| crystal | symmetry | case | functional | remark | result |
|---|---|---|---|---|---|
| InGa₂N₂As | P3m1, No. 156 | - | GGA-PBEsol | - | B0 109 GPa |
| Sr4SnSe5 | R-3m | - | r2SCAN meta-GGA | - | formation enthalpy -2.0 eV atom⁻¹ |
| Ca₃SiO₅ | P4̄3m, No. 215 | - | rigid-ion Morse (force field) | - | B0 100 GPa |
| HfRhCuAl | F-43m | - | HISS | - | lowest zone-center optical phonon frequency (negative if imaginary) 101.4 1/cm |
| LaPdSn | P6̄m2, No. 187 | - | GGA-PBEsol | without LO-TO splitting | maximum zone-center phonon frequency (no LO-TO splitting) 176 1/cm |
| Hf2Si | I4/mcm | -1.2% biaxial strain in the (001) plane | DFT-LDA | - | V/N 17 Å³ per atom |
| Ta₄W₃ | I4/mmm, No. 139 | - | MS-PBEl | - | electronic DOS in a window of about ±0.2 eV centered on the Fermi energy 0.854 states/eV per atom |
| TiPd | P4/nmm, No. 129 | with the lattice vectors of TiAg | optB88-vdW | - | electronic DOS in a window of about ±0.2 eV centered on the Fermi energy 1.037 states/eV per atom; Fermi velocity averaged over the Fermi surface 2.541 10⁵ m/s |
| TaNbCN | Pmn2₁, No. 31 | - | MACE-MPA-0 (machine-learned potential) | - | formation enthalpy -0.8 eV atom⁻¹ |
| Nb₆As₅P | P6̄2m, No. 189 | - | r2SCAN meta-GGA | - | electronic DOS in a window of about ±0.4 eV centered on the Fermi energy 0.279 states/eV per atom |
| Ti6C3N2 | C2/m | - | vdW-DF2 | - | electronic DOS in a window of about ±0.4 eV centered on the Fermi energy 0.403 states/eV per atom |
| Sr₂ScTaO₆ | P4/mmm, No. 123 | with the lattice vectors of Ba₂ScTaO₆ | GGA-PBEsol | - | lowest zone-center optical phonon frequency (negative if imaginary) -124.5 1/cm |
| LiRuF₆ | P312, No. 149 | - | HSE06 hybrid DFT | without LO-TO splitting | maximum zone-center phonon frequency (no LO-TO splitting) 674 1/cm |
| Ti₂Mo₂Se₅Te₃ | P3m1, No. 156 | with the lattice vectors of W₂Mo₂Se₅Te₃ | revTPSS | - | electronic DOS in a window of about ±0.4 eV centered on the Fermi energy 0.445 states/eV per atom |
| ZrTi₃Te₈ | R3̄m, No. 166 | - | OFR2 | doubtful: it includes the strain energy of another functional's geometry | formation enthalpy -0.8 eV atom⁻¹ |
| TaMoN | P4/nmm, No. 129 | - | GGA-PBEsol | without LO-TO splitting | maximum zone-center phonon frequency (no LO-TO splitting) 601 1/cm |
| CaPbTi₂O₆ | Pmm2, No. 25 | - | DD-RSH-CAM | - | calculated direct band gap 5.249 eV |
| Ti3RuAl3Sn2 | P-62m | - | MACE-MPA-0 (machine-learned potential) | - | shear modulus (VRH average) 38.33 GPa; Young's modulus (Voigt–Reuss–Hill average) 102.2 GPa; elastic stiffness coefficient c11 154.2 GPa; elastic stiffness coefficient c12 90.66 GPa; elastic stiffness coefficient c13 81.87 GPa; elastic stiffness coefficient c33 115.4 GPa |
| Si₃Se₄ | Pbam, No. 55 | - | r2SCAN meta-GGA | doubtful: the cells may differ in a second way, such as a distortion that only some of them made, so their differences needn't come from the stated change | lowest zone-center optical phonon frequency (negative if imaginary) 22.33 1/cm |
| ZrAg₅Sb | P4/mmm, No. 123 | - | r2SCAN+SOC | - | V/N 21 Å³ per atom |
| Sr2Ge4Te5S | C2/m | - | MACE-MPA-0 (machine-learned potential) | without LO-TO splitting | maximum zone-center phonon frequency (no LO-TO splitting) 258 1/cm |
| WRu₂Ni | I4/mmm, No. 139 | - | HISS | - | lowest zone-center optical phonon frequency (negative if imaginary) 157.8 1/cm |
| VPdSi | P6₃/mmc, No. 194 | - | vdW-DF-cx | - | magnetic moment 0.1 μB per atom |
| La₂Cu | Pnnm, No. 58 | - | MACE-MPA-0 (machine-learned potential) | - | V/N 31 Å³ per atom |
| Lu2YBiO6 | R3 | - | MACE-MPA-0+D3(BJ) (machine-learned potential) | - | B0 140 GPa |
| Sc3GeSe2 | Immm | +1.5% uniaxial strain along [100] | MACE-MPA-0 (machine-learned potential) | - | V/N 21 Å³ per atom |
| In₂Ga₂AsP₂Sb | P2, No. 3 | -2% equibiaxial strain in (100) | GGA-PBEsol | without LO-TO splitting | maximum zone-center phonon frequency (no LO-TO splitting) 320 1/cm |
| O1-NiO2 | P-3m1 | - | HSE06+D3 | - | V/N 10 Å³ per atom |
| VWTiRu | F4̄3m, No. 216 | - | DFT-LDA | - | elastic stiffness coefficient c44 79.18 GPa; Hill-averaged Poisson ratio 0.338; longitudinal wave speed cL in a polycrystal 5.798 km s⁻¹; S-wave velocity of the polycrystalline material 2.870 km s⁻¹; θD from elastic constants 399.3 K |
| Ba2PtSe | R-3m | - | GGA-PBEsol | - | B0 42 GPa |
| AlSiTe3 | C2/m | +1.5% biaxial strain in the (001) plane | rVV10 | - | strain energy 4.484 meV/atom; mean biaxial stress (tension positive) 1.547 GPa |
| SnGeSeTe | P4mm, No. 99 | - | GGA-PBEsol | - | shear modulus (VRH average) 19.93 GPa; Young's modulus (Voigt–Reuss–Hill average) 52.11 GPa; elastic stiffness coefficient c11 96.57 GPa; elastic stiffness coefficient c12 52.43 GPa; elastic stiffness coefficient c13 6.12 GPa; elastic stiffness coefficient c33 92.09 GPa |